Calculated properties

[an independent-particle absorption spectrum (PBE, shifted to HSE06's gap)] Li2Sr2As2Te [R-3m], gap: HSE06, wavelength: 589, thickness: 500 (remark: on HSE06's gap): α at λ = 589 nm = 5.34 per μm, theoretical maximum solar cell efficiency for a film 500 nm thick = 22.9 %
[an independent-particle absorption spectrum (r2SCAN+rVV10, shifted to HSE06's gap)] Li3AuS2 [Ibam], gap: HSE06, wavelength: 589, thickness: 500 (remark: on HSE06's gap): α at λ = 589 nm = 0.00 per μm, theoretical maximum solar cell efficiency for a film 500 nm thick = 2.7 %, real refractive index (589 nm) = 2.45, Δn(589 nm) = 0.058
[r2SCAN+rVV10 with independent particles and HSE06's gap] InGaBr4 [Pnna]: α at λ = 589 nm = 0.00 per μm
[an independent-particle absorption spectrum (r2SCAN, shifted to HSE06's gap)] rock-salt CsF [Fm-3m], gap: HSE06, wavelength: 589, thickness: 500 (remark: on HSE06's gap): α at λ = 589 nm = 0.00 per μm, theoretical maximum solar cell efficiency for a film 500 nm thick = 0.0 %, real refractive index (589 nm) = 1.53, Δn(589 nm) = 0.000, Abbe value = 78.1 [experiment: refractive index 1.48 (at 390 nm)]
[an independent-particle absorption spectrum (r2SCAN, shifted to HSE06's gap)] KN3 [C2/m], gap: HSE06, wavelength: 589, thickness: 500 (remark: on HSE06's gap): α at λ = 589 nm = 0.00 per μm, theoretical maximum solar cell efficiency for a film 500 nm thick = 0.0 %, real refractive index (589 nm) = 1.76, Δn(589 nm) = 0.828 [experiment: KN3 (I4/mcm): size of the birefringence 0.14 (at 589 nm, approximate value)]
[r2SCAN+rVV10 with independent particles and HSE06's gap] K3Cu3Ta2S8 [C2/c]: α at λ = 589 nm = 0.00 per μm
[r2SCAN with independent particles and HSE06's gap] NaCuHfSe3 [Cmcm], gap: HSE06, wavelength: 589, thickness: 500: α at λ = 589 nm = 4.18 per μm, theoretical maximum solar cell efficiency for a film 500 nm thick = 29.8 %, IPA optical dielectric constant = 8.46
[an independent-particle absorption spectrum (r2SCAN+rVV10, shifted to G0W0's gap)] MgIn2SnP4 [I-4], gap: G0W0, wavelength: 589, thickness: 500 (remark: on G0W0's gap): α at λ = 589 nm = 3.73 per μm, theoretical maximum solar cell efficiency for a film 500 nm thick = 26.3 %, real refractive index (589 nm) = 3.31, Δn(589 nm) = 0.028
[r2SCAN+rVV10 with independent particles and HSE06's gap] δ-CsSnI3: α at λ = 589 nm = 0.00 per μm